First-principles data

At the PBEsol on r2SCAN+rVV10 geometries level, a tetragonal P4mm PbTiO₃(001) ferroelectric capacitor with Pt(001) electrodes under short-circuit boundary conditions (13 cation planes thick, ending in TiO2, fcc Pt strained to fit the film, abrupt single-domain model) (remark: not checked against measurements; a band edge is near the Fermi level in r2SCAN+rVV10, so carriers may spill into the film) shows an out-of-plane electric field in the film (negative if it opposes the polarization) of -2.1 MV/cm.
According to LDA on r2SCAN+rVV10 geometries, a short-circuited metal-ferroelectric-metal capacitor with (001)-oriented Pca21 Hf₀.₅Zr₀.₅O₂ and RuAl(110) electrodes (6 cation layers thick, ordered alloy, CsCl-type RuAl strained to match the film, abrupt interfaces, single domain, polarization relative to cubic fluorite) (remark: not checked against measurements; the film is so thin that its interfaces distort its middle) has an out-of-plane electric field in the film (negative if it opposes the polarization) of -0.7 MV/cm.
At the PBEsol on r2SCAN+rVV10 geometries level, a tetragonal PbTiO₃(001) film (space group P4mm) between two short-circuited SrO-terminated SrRuO₃(001) electrodes (abrupt interfaces, cubic-phase perovskite SrRuO₃ strained to match a single-domain, TiO₂-terminated film of 17 cation planes) (remark: not checked against measurements; sensitive to spin; carriers spilled into the film in r2SCAN+rVV10, so barriers and fields reflect a pinned band edge, not the interface) shows an out-of-plane electric field in the film (negative if it opposes the polarization) of -4.0 MV/cm.
According to LDA on r2SCAN+rVV10 geometries, the short-circuited TaN(111)/wz-GaN(0001)/TaN(111) heterostructure with each electrode terminated by its N plane (single-domain film of 8 cation layers, sharp interfaces, rocksalt TaN electrodes strained to the film lattice) (remark: not checked against measurements; an electrode reconstructed) has an out-of-plane electric field in the film (negative if it opposes the polarization) of -1.6 MV/cm.
According to r2SCAN+rVV10, a polar Pca2_1 HfO₂(001) slab between the N faces of two VN(111) electrodes shorted together (8 cation layers, rock-salt VN strained to match the film, abrupt interfaces, single domain, polarization referenced to cubic fluorite) (remark: not checked against measurements; an electrode reconstructed) has an out-of-plane electric field in the film (negative if it opposes the polarization) of 9.1 MV/cm.
According to RPBE on r2SCAN+rVV10 geometries, a shorted capacitor of polar (Pca21) HfO2 (001) between NiO2-ended LaNiO3(001) electrodes (8 cation planes thick, cubic perovskite LaNiO3 strained to fit the film, abrupt single-domain model, polarization counted from cubic fluorite) (remark: not checked against measurements; the electrode is strained by up to 6.6%; an electrode reconstructed; a band edge is near the Fermi level in r2SCAN+rVV10, so carriers may spill into the film) has an out-of-plane electric field in the film (negative if it opposes the polarization) of -1.4 MV/cm.
At the PBEsol on r2SCAN+rVV10 geometries level, a short-circuited Pt(111)/wurtzite Al₀.₆₇Sc₀.₃₃N(0001)/Pt(111) capacitor (8 cation planes thick, ordered alloy with zigzag chains of the rarer cation, fcc Pt strained to fit the film, abrupt single-domain model, with Mg in place of all the outermost cations at its top interface, polarized away from the top interface) (remark: not checked against measurements) shows an out-of-plane electric field in the film (negative if it opposes the polarization) of 0.0 MV/cm.
According to PBEsol on r2SCAN+rVV10 geometries, the short-circuited TiN(111)/wz-Al₀.₆₇Sc₀.₃₃N(0001)/TiN(111) heterostructure with each electrode terminated by its Ti plane (8 cation planes thick, ordered alloy with zigzag chains of the rarer cation, rock-salt TiN strained to fit the film, single domain, with 1/3 N added for each outermost cation at its top interface, polarized toward the top interface) (remark: not checked against measurements; the electrode is strained by up to 5.6%) has an out-of-plane electric field in the film (negative if it opposes the polarization) of 4.9 MV/cm.
At the LDA on r2SCAN+rVV10 geometries level, a shorted capacitor of tetragonal (P4mm) KNbO3 (001) between SrO-ended SrNbO3(001) electrodes (17 cation planes thick, ending in NbO2, cubic perovskite SrNbO3 strained to fit the film, abrupt single-domain model) (remark: not checked against measurements; sensitive to the k-mesh; carriers spilled into the film in r2SCAN+rVV10, so barriers and fields reflect a pinned band edge, not the interface; rough, as the potential in the film isn't linear) shows an out-of-plane electric field in the film (negative if it opposes the polarization) of 0.3 MV/cm.
At the LDA on r2SCAN+rVV10 geometries level, a shorted capacitor of monoclinic (P21/c) ZrO2 (001) between Ti-ended TiN(111) electrodes (8 cation planes thick, clamped to the polar phase's lattice, twofold axis a along the polar phase's long axis, rock-salt TiN strained to fit the film, abrupt single-domain model) (remark: not checked against measurements) shows an out-of-plane electric field in the film (magnitude) of 0.0 MV/cm.
At the PBEsol on r2SCAN+rVV10 geometries level, a shorted capacitor of tetragonal (P4mm) KNbO3 (001) between Ag(001) electrodes (16 cation planes thick, ending in NbO2 below and KO above, fcc Ag strained to fit the film, abrupt single-domain model, polarized toward the top interface) (remark: not checked against measurements; sensitive to the k-mesh; carriers spilled into the film in r2SCAN+rVV10, so barriers and fields reflect a pinned band edge, not the interface) shows an out-of-plane electric field in the film (negative if it opposes the polarization) of 3.8 MV/cm.
At the RPBE on r2SCAN+rVV10 geometries level, a short-circuited Al(111)/HfO₂(111)/Al(111) capacitor with the film in the ferroelectric Pca2_1 phase (6 cation layers, mismatch taken up by straining the fcc Al, abrupt interfaces, no domain walls, P = 0 taken at cubic fluorite) (remark: not checked against measurements) shows an out-of-plane electric field in the film (negative if it opposes the polarization) of 1.0 MV/cm.
At the self-consistent HSE06 on r2SCAN+rVV10 geometries level, a short-circuited Rh(111)/wurtzite AlN(0001)/Rh(111) capacitor (8 cation layers thick, fcc Rh strained to match the film, abrupt interfaces, single domain) (remark: not checked against measurements; a hybrid is unreliable in the metal) shows an out-of-plane electric field in the film (negative if it opposes the polarization) of -0.8 MV/cm.
According to PBEsol on r2SCAN+rVV10 geometries, a KNbO₃(001) thin-film capacitor (polar tetragonal P4mm phase) with Ru-terminated RuAl(001) electrodes at zero bias (short circuit) (17-cation-layer film, KO termination, CsCl-structured RuAl strained to the film lattice, abrupt monodomain model) (remark: not checked against measurements; the electrode is strained by up to 5.8%; sensitive to the k-mesh; carriers spilled into the film in r2SCAN+rVV10, so barriers and fields reflect a pinned band edge, not the interface) has an out-of-plane electric field in the film (negative if it opposes the polarization) of -1.2 MV/cm.
At the RPBE on r2SCAN+rVV10 geometries level, an MFM capacitor at V = 0 (film: Pca21 Hf₀.₅Zr₀.₅O₂ (001), both electrodes: Mo (110)) (8 cation planes thick, ordered alloy, bcc Mo strained to fit the film, abrupt single-domain model, polarization counted from cubic fluorite, with 1/6 O removed for each outermost cation at its top interface, polarized toward the top interface) (remark: not checked against measurements) shows an out-of-plane electric field in the film (negative if it opposes the polarization) of -0.7 MV/cm.
At the self-consistent HSE06 on r2SCAN+rVV10 geometries level, the short-circuited ZrN(111)/wz-Al₀.₆₇Sc₀.₃₃N(0001)/ZrN(111) heterostructure with each electrode terminated by its N plane (thickness = 8 cation planes, lower-concentration cation in ordered zigzag chains, misfit strain applied to the rock-salt ZrN electrodes, abrupt interfaces and a single domain assumed) (remark: not checked against measurements; an electrode reconstructed; a hybrid is unreliable in the metal) shows an out-of-plane electric field in the film (negative if it opposes the polarization) of -5.1 MV/cm.
At the r2SCAN+rVV10 level, a short-circuited Au(111)/Hf₀.₅Zr₀.₅O₂(111)/Au(111) capacitor with the film in the ferroelectric Pca2_1 phase (ferroelectric: ordered alloy, 6 cation layers, single domain, electrodes: FCC Au strained to the ferroelectric, interfaces: abrupt, polarization reference: cubic fluorite) (remark: not checked against measurements; the electrode is strained by up to 7.2%; an electrode reconstructed) shows an out-of-plane electric field in the film (negative if it opposes the polarization) of -2.5 MV/cm.
At the PBEsol on r2SCAN+rVV10 geometries level, a short-circuited Al(001)/wurtzite Al₀.₆₇Sc₀.₃₃N(0001)/Al(001) capacitor (t_FE = 8 cation layers, ordered alloy (minority-cation zigzag chains), Al (fcc) strained to the FE, abrupt interfaces, single domain) (remark: not checked against measurements; an electrode reconstructed) shows an out-of-plane electric field in the film (negative if it opposes the polarization) of 3.2 MV/cm.
According to r2SCAN+rVV10, an MFM capacitor at V = 0 (film: Pca21 Hf₀.₅Zr₀.₅O₂ (001), both electrodes: Nb (110)) (film: 8 cation layers, ordered alloy, single domain, electrodes: BCC Nb strained to film, interfaces: abrupt, polarization reference: cubic fluorite) (remark: not checked against measurements) has an out-of-plane electric field in the film (negative if it opposes the polarization) of -1.3 MV/cm.
According to RPBE on r2SCAN+rVV10 geometries, a short-circuited metal-ferroelectric-metal capacitor with (001)-oriented Pca21 HfO₂ and CoAl(110) electrodes (t_FE = 8 cation layers, CoAl (CsCl type) strained to the FE, abrupt interfaces, single domain, P referenced to Fm-3m fluorite) (remark: not checked against measurements; the electrode is strained by up to 7.3%) has an out-of-plane electric field in the film (negative if it opposes the polarization) of 5.0 MV/cm.
At the LDA on r2SCAN+rVV10 geometries level, an MFM capacitor at V = 0 (film: Pca21 Hf₀.₅Zr₀.₅O₂ (001), both electrodes: W (110)) (8 cation planes thick, ordered alloy, bcc W strained to fit the film, abrupt single-domain model, polarization counted from cubic fluorite, with 1/2 O added and 1/2 H added for each outermost cation at its top interface, polarized away from the top interface) (remark: not checked against measurements) shows an out-of-plane electric field in the film (negative if it opposes the polarization) of 1.0 MV/cm.
At the r2SCAN+rVV10 level, a polar Pca2_1 Hf₀.₅Zr₀.₅O₂(001) slab between the Ti faces of two TiN(111) electrodes shorted together (8 cation planes thick, ordered alloy, at -1% biaxial strain, rock-salt TiN strained to fit the film, abrupt single-domain model, polarization counted from cubic fluorite) (remark: not checked against measurements) shows an out-of-plane electric field in the film (negative if it opposes the polarization) of -0.7 MV/cm.
At the PBEsol in Quantum ESPRESSO on r2SCAN+rVV10 geometries level, a shorted capacitor of wurtzite AlN (0001) between Pd(111) electrodes (8 cation planes thick, fcc Pd strained to fit the film, abrupt single-domain model) (remark: not checked against measurements) shows an out-of-plane electric field in the film (negative if it opposes the polarization) of -2.0 MV/cm.
According to r2SCAN+rVV10, a w-AlN(0001) capacitor with SrO-terminated SrVO₃(001) electrodes under short-circuit boundary conditions (8 cation planes thick, cubic perovskite SrVO3 strained to fit the film, single domain) (remark: not checked against measurements; an electrode reconstructed; an interface reacted; sensitive to spin; a band edge is near the Fermi level in r2SCAN+rVV10, so carriers may spill into the film) has an out-of-plane electric field in the film (negative if it opposes the polarization) of -25.9 MV/cm.